Calculated properties

ScZrNi$_{4}$Ga$_{2}$ (P-6m2); MACE-MPA-0 (machine-learned potential); bulk modulus: 133 GPa
CaCu$_{2}$O$_{4}$ (Pmna); HSE06; computed smallest direct gap: 2.583 eV
SnSbAsO6 (P312); PBEsol; computed smallest direct gap: 1.608 eV
Ti3Ge (Pm-3m); vdW-DF-C09 (remark: doubtful: it includes the strain energy of another functional's geometry); energy of formation: -0.44 eV per atom
CsRbTlInO4 (P2/m); TASK (remark: doubtful); hole mass (harmonic mean over directions): 1.346 m_e
LaRh$_{2}$PtB (P4/mmm); SCAN; energy of formation: -0.83 eV per atom
Be$_{3}$MgSeTe$_{3}$ (R3m), -2.4% uniaxial deformation along [0001]; RS-DDH; computed smallest direct gap: 2.720 eV
β-CuAlO$_{2}$; HSE06; computed band gap: 1.91 eV
Al$_{3}$BP$_{3}$As (Pmm2); BEEF-vdW; volume: 19.1 Å³ per atom
CdZnS2 (Pmn21); r2SCAN; volume: 22.3 Å³ per atom
YTaSbO (P4/nmm); HSE06; energy of formation: -1.76 eV per atom
LaTi$_{2}$Ir$_{3}$ (P4/mmm); PBEsol; bulk modulus: 180 GPa
Pt3Ag2Cu (P-3m1); MACE-MPA-0 (machine-learned potential); energy of formation: -0.08 eV per atom
CsScCdCl$_{6}$ (P312); r2SCAN; lattice constant a: 6.704 Å; lattice constant c: 7.789 Å; density: 2.755 g/cm³; mean distance to the nearest neighbour: 2.628 Å
Hf$_{2}$TiSe$_{5}$S (Cm); rev-vdW-DF2 (remark: doubtful: it includes the strain energy of another functional's geometry); energy of mixing from Hf2TiS6 and Hf2TiSe6 in the C2/m structure: 4.741 meV/atom
CoMoN$_{2}$ (P6$_{3}$mc); PBEsol; net moment: 0.21 μB per atom